First-principles data

Compound & Symmetry & System & Method & Remark & Result \\
\hline
ScZr2NbC4 & Imma & - & DFT (PBEsol) & - & calculated band gap 0.00 eV \\
C4H8N2OS & P21/c & at 2 GPa & HSE06+D3(BJ) & - & calculated Eg (direct) 4.039 eV \\
GaAlAs2 & P-4m2 & strained +5.4% in shear between [100] and [001] & DFT (PBEsol) & doubtful & average ε∞ 11.56; directionally averaged long-wavelength refractive index 3.400 \\
PtCo3Ge2 & P-6m2 & - & r2SCAN meta-GGA & - & ΔEf 0.00 eV per atom \\
CoNi5 & Cmmm & - & DFT (PBEsol) & - & lattice constant a 3.460 angstrom; unit-cell edge length b 10.39 angstrom; lattice constant c 3.466 angstrom; theoretical density 9.394 g/cm^3; mean nearest-neighbour (NN) spacing 2.438 angstrom \\
NiPtGe2 & P2_1/m & - & DFT (PBEsol) & - & calculated band gap 0.00 eV \\
RaSrBiSbO6 & F-43m & - & MS-PBEl & - & average electron effective mass 0.30 m0 \\
HgCd3S3Te & P3m1 & cell parameters taken from HgMg3S3Te & HSE06 hybrid DFT & - & calculated band gap 0.32 eV \\
ZrNbVN3 & Imm2 & - & MACE-MPA-0 (machine-learned potential) & - & ΔEf -1.20 eV per atom \\
Cu8Sn & I4/mmm & - & PET-OMat-S (machine-learned potential) & - & ΔEf 0.02 eV per atom \\
CsPdC2N2Br & I4/mmm & 2 GPa & r2SCAN meta-GGA & - & volume 22.9 Å^3/atom \\
Cs4TaV3N8 & P-4m2 & - & DFT (PBEsol) & doubtful & orientationally averaged effective hole mass (harmonic average) 0.312 m0 \\
Ba4SSe3 & R-3m & - & r2SCAN meta-GGA & - & orientationally averaged effective hole mass (harmonic average) 0.567 m0; polycrystalline shear modulus in the Voigt-Reuss-Hill approximation 23.57 GPa; VRH Young's modulus 59.13 GPa; elastic tensor component C11 69.72 GPa; elastic tensor component C12 22.00 GPa \\
Ti3NbMn4 & Pmmm & - & PET-OMat-S (machine-learned potential) & - & volume 13.6 Å^3/atom \\
Ta3Zr2CN4 & P3m1 & on the lattice of Ta3Nb2CN4 & DFT (PBEsol) & - & average DOS within approximately ±0.2 eV of the Fermi level 0.466 states/eV per atom \\
Ba3As2S8 & P-3m1 & +1.5% biaxial strain parallel to (0001) & HLE16 & - & optical absorption threshold at 10 per micron 3.070 eV; reflectivity at 589 nm 16.12 %; real part of the complex refractive index at 589 nm 2.342; extinction coefficient at 589 nm 0.012; real part of the complex refractive index at 193 nm 2.335; extinction coefficient at 193 nm 1.901 \\